DFT (r2SCAN) gives Cu2ZnSi (R-3m) a ρλ along the worst axis of 12.7 ×10⁻¹⁶ Ω m².